Compound, Space group, Case, Theory, Remark, Result
monoclinic Pd₈AuGe₂, C2/m, "(001) in-plane biaxial strain of +3%, no out-of-plane cell relaxation", DFT (PBEsol), -, "DOS within ~0.4 eV of EF 0.517 states/eV per atom; average in-plane normal stress (+ tensile, − compressive) 9.243 GPa"
Pb3ZrTiRuO9, Amm2, -, hybrid DFT (HSE06), -, DOS within ~0.4 eV of EF 0.063 states/eV per atom; spin polarization P close to the Fermi level -99.99 %; highest spin moment of any atom 1.251 μB
Fe2InSi, P4/mmm, no spin, vdW-DF-cx, -, DOS within ~0.4 eV of EF 1.183 states/eV per atom
monoclinic ordered Sr₀.₇₅Ca₀.₂₅Ag₂, C2, P = 2 GPa, DFT (PBEsol), -, DOS within ~0.4 eV of EF 0.384 states/eV per atom
Pb5Ge4Si7, Pm, +3.6% shear strain between [010] and [001], BLYP, -, DOS within ~0.4 eV of EF 0.221 states/eV per atom
orthorhombic InBSbAs, Pmm2, -, TASK, -, DOS within ~0.4 eV of EF 0.108 states/eV per atom
orthorhombic Ag₃ZrSe₄, Fmm2, -, vdW-DF3-opt1, -, DOS within ~0.4 eV of EF 0.632 states/eV per atom
tetragonal Sc₂Ti₂Ni₇Pd₅, I-42m, "(001) in-plane biaxial strain of +3%, no out-of-plane cell relaxation", DFT (PBEsol), -, "DOS within ~0.4 eV of EF 0.835 states/eV per atom; strain energy per atom 26.62 meV per atom; average in-plane normal stress (+ tensile, − compressive) 10.37 GPa"
MnSe, Cmcm, -, DFT (LDA), not the ground state, DOS within ~0.4 eV of EF 0.646 states/eV per atom; spin polarization P close to the Fermi level -2.49 %; highest spin moment of any atom 4.271 μB
trigonal ZrTaBSn, P3m1, -, DFT (r2SCAN), -, DOS within ~0.4 eV of EF 0.384 states/eV per atom
tetragonal BaTa₄O₆, P4/mmm, -, LAK, -, DOS within ~0.4 eV of EF 0.171 states/eV per atom
Cr3Pd7, C2/m, spins ferromagnetic, DFT (LDA), -, DOS within ~0.4 eV of EF 1.204 states/eV per atom; spin polarization P close to the Fermi level 62.31 %; highest spin moment of any atom 3.200 μB